Crystal; System; Method; Remark; Thermodynamic threshold (T = 0 K) [eV]
gas-phase dissociative ionization e⁻ + ScH(NHMe)2 → ScH(NHMe) + NHMe⁺ (rearranged) + 2 e⁻; -; ωB97M-V//ωB97X-D3(BJ); not checked against measurements; 10.01
the gas-phase dissociative ionization e⁻ + SrO → Sr + O⁺ + 2 e⁻; -; CCSD(T)//ωB97X-D3(BJ); not checked against measurements; 17.61
gas-phase dissociative ionization e⁻ + LaHEt2 → LaEt2⁺ + H + 2 e⁻; -; CCSD(T)//ωB97X-D3(BJ); not checked against measurements; 7.63
gas-phase dissociative electron attachment e⁻ + SeCl(OiPr) → Se(OiPr)⁻ + Cl; -; ωB97M-V//ωB97X-D3(BJ); not checked against measurements; 0.82
dissociative ionization of gaseous HfS by electron impact to form Hf⁺ + S + 2 e⁻; -; B2GP-PLYP-D3(BJ)//ωB97X-D3(BJ); "not checked against measurements; includes a large, rough spin-orbit shift; an atom's spin-orbit lowering may be too small"; 12.59
the gas-phase ion-pair formation e⁻ + 4-MeC6H4NH2 → C7H7⁺ (SMILES Cc1cc[c]cc1) + NH2⁻ + e⁻; parent molecule: 4-methylaniline; CCSD(T)//ωB97X-D3(BJ); not checked against measurements; 11.78
gas-phase dissociative electron attachment e⁻ + ZnMe(SiH3) → Zn(SiH3)⁻ + CH3; -; ωB97M-V//ωB97X-D3(BJ); not checked against measurements; 1.75
gas-phase dissociative electron attachment e⁻ + CoCp(CO)(N2) → Co(CO)(N2)⁻ + Cp; -; ωB97M-V//ωB97X-D3(BJ); "not checked against measurements; the double hybrid and the other functionals disagree; a ground state's spin is unsure; spin-contaminated"; 2.46
dissociative electron attachment to gas-phase GaCl(NH3) giving Ga(NH3)⁻ (a weakly bound complex of fragments) + Cl; -; ωB97M-V//ωB97X-D3(BJ); not checked against measurements; 4.78
gas-phase dissociative electron attachment e⁻ + Si(O)MeCl → Si(O)Me⁻ + Cl; -; PBE0-D3(BJ)//ωB97X-D3(BJ); not checked against measurements; 2.76
gas-phase ion-pair formation e⁻ + Ga(MeCp)Me2 → GaMe2⁺ + MeCp⁻ + e⁻; -; ωB97M-V//ωB97X-D3(BJ); not checked against measurements; 7.14
electron-induced gas-phase heterolytic cleavage of SnCl3(NC4H8) to SnCl3⁻ and NC4H8⁺ with rearrangement of the cation; ligand: pyrrolidino; ωB97M-V//ωB97X-D3(BJ); not checked against measurements; 3.57
gas-phase ion-pair formation e⁻ + MoOCl(OMe) → MoOCl⁻ + OCH3⁺ (rearranged) + e⁻; -; PBE0-D3(BJ)//ωB97X-D3(BJ); "not checked against measurements; a ground state's spin is unsure"; 10.03
gas-phase ion-pair formation e⁻ + BBr3(SMe2) → BBr3⁻ + Me2S⁺ + e⁻; -; B2GP-PLYP-D3(BJ)//ωB97X-D3(BJ); not checked against measurements; 8.53
gas-phase ion-pair formation e⁻ + InMe3(CO) → InMe3⁻ + CO⁺ + e⁻; -; r²SCAN-D4//ωB97X-D3(BJ); not checked against measurements; 13.68
Cl atom elimination from POCl upon gas-phase electron capture to leave the PO⁻ anion; -; CCSD(T)//ωB97X-D3(BJ); not checked against measurements; 2.63
the gas-phase dissociative electron attachment e⁻ + GeCl3(SMe) → GeCl2(SMe)⁻ + Cl; -; ωB97M-V//ωB97X-D3(BJ); not checked against measurements; 0.40
I-atom loss on electron ionization of gaseous C2H5I (products: C2H5⁺ + I + 2 e⁻); parent molecule: iodoethane; r²SCAN-D4//ωB97X-D3(BJ); -; 10.47
gas-phase dissociative electron attachment e⁻ + MoO2Cl(OEt) → MoO2Cl + OEt⁻; -; r²SCAN-D4//ωB97X-D3(BJ); not checked against measurements; 2.69
I-atom loss on electron ionization of gaseous SiFBrI2 (products: SiFBrI⁺ + I + 2 e⁻); -; r²SCAN-D4//ωB97X-D3(BJ); not checked against measurements; 10.77
gas-phase H⁺ formation via e⁻ + MgH → Mg + H⁺ + 2e⁻; -; CCSD(T)//ωB97X-D3(BJ); not checked against measurements; 14.86
I atom elimination from AsO2I upon gas-phase electron capture to leave the AsO2⁻ anion; -; ωB97M-V//ωB97X-D3(BJ); not checked against measurements; -2.15
the gas-phase ion-pair formation e⁻ + AlCl2(NH3) → AlCl2⁻ + NH3⁺ + e⁻; -; ωB97M-V//ωB97X-D3(BJ); not checked against measurements; 8.81
gas-phase dissociative ionization e⁻ + SiMe3(dmae) → SiMe2(dmae)⁺ + CH3 + 2 e⁻; dmae: 2-dimethylaminoethoxo; PBE0-D3(BJ)//ωB97X-D3(BJ); not checked against measurements; 7.66
the gas-phase dissociative ionization e⁻ + StBu → tBu + S⁺ + 2 e⁻; parent molecule: tert-butanethiyl radical; CCSD(T)//ωB97X-D3(BJ); not checked against measurements; 13.19
the gas-phase dissociative ionization e⁻ + SiCl3(OCH2CF3) → SiCl2(OCH2CF3)⁺ (rearranged) + Cl + 2 e⁻; -; B2GP-PLYP-D3(BJ)//ωB97X-D3(BJ); not checked against measurements; 11.37
gas-phase dissociative ionization e⁻ + Ru(CO)(PMe3) → Ru(PMe3) + CO⁺ + 2 e⁻; -; PBE0-D3(BJ)//ωB97X-D3(BJ); "not checked against measurements; a ground state's spin is unsure"; 16.41
gas-phase ion-pair formation e⁻ + HfI(NMe2) → Hf(NMe2)⁺ + I⁻ + e⁻; -; r²SCAN-D4//ωB97X-D3(BJ); not checked against measurements; 6.67
gas-phase dissociative ionization e⁻ + SiH2(NEt2)2 → SiH2(NEt2) + NEt2⁺ (rearranged) + 2 e⁻; -; r²SCAN-D4//ωB97X-D3(BJ); not checked against measurements; 8.81
the gas-phase dissociative electron attachment e⁻ + SiMe3Cl → SiMe2Cl + CH3⁻; -; PBE0-D3(BJ)//ωB97X-D3(BJ); not checked against measurements; 3.88
F atom elimination from GeF2(OH)2 upon gas-phase electron capture to leave the GeF(OH)2⁻ anion; -; PBE0-D3(BJ)//ωB97X-D3(BJ); not checked against measurements; 2.46
gas-phase dissociative ionization e⁻ + SiH3(hmds) → SiH3⁺ + hmds + 2 e⁻; hmds: bis(trimethylsilyl)amido; r²SCAN-D4//ωB97X-D3(BJ); not checked against measurements; 12.55